Computed values

r²SCAN predicts that TaNb4N5 (space group Cm) (-1% uniaxial strain along [001]) has a calculated band gap of 0.00 eV. HSEsol predicts that a two-dimensional crystal of Pb3GeSSe2Te (+1.5% uniaxial strain along a shortest lattice vector) has a calculated band gap of 1.37 eV. RPBE gives hexagonal Laves phase TiFe2 (-1.6% biaxial strain in the (0001) plane) (remark: doubtful) a calculated band gap of 0.00 eV. r²SCAN gives CsAgF3 (space group I4/mcm) (+1.6% biaxial strain in the (001) plane) a calculated band gap of 0.00 eV. GGA-PBEsol predicts that Ag3CuNi2Sn2 (space group P-4m2) (+1.6% biaxial strain in the (001) plane) has a calculated band gap of 0.00 eV. GGA-PBE gives Sr2TiZrO6 (space group P4/mmm) a calculated band gap of 2.41 eV. GW (G₀W₀@PBE) predicts that In2GaAlP4 (space group P-4m2) (-1% biaxial strain in the (001) plane) has a calculated band gap of 2.01 eV. In experiments on unstrained Al0.25Ga0.25In0.5P (alloy, F-43m), the band gap is 2.25 eV (disordered alloy, at direct-indirect crossover composition). HSE predicts that a two-dimensional crystal of GeSe (germanium selenide) has a calculated band gap of 1.25 eV. HSE gives GeSi11 (space group Pmm2) (+3% uniaxial strain along [010], other dimensions held) a calculated band gap of 0.96 eV. HSE06@PBE predicts that Cs2LiIrC6N6 (space group Fm-3m) (+3.6% biaxial strain in the (001) plane, other dimensions held) has a calculated band gap of 6.48 eV. HSE06@PBE gives a two-dimensional crystal of SnMgO2 (+1% biaxial strain in its plane) (remark: doubtful: the k-points may have missed a band edge, or a crossing of bands) a calculated band gap of 3.07 eV. HSE06@PBE predicts that sinoite (disilicon dinitride oxide) (+3% biaxial strain in the (001) plane, other dimensions held) has a calculated band gap of 6.00 eV. r²SCAN predicts that ZrPtSi (space group Pnma) (on the lattice of TiPtSi) has a calculated band gap of 0.00 eV. revPBE predicts that BaPbZr2O6 (space group P4/mmm) (-4.5% uniaxial strain along [110]) has a calculated band gap of 2.88 eV. HSE predicts that a two-dimensional crystal of TiPbPBr has a calculated band gap of 0.00 eV. GFN1-xTB (tight binding) predicts that W3MoSe8 (space group Pmm2) (-1.5% biaxial strain in the (010) plane) has a calculated band gap of 1.21 eV.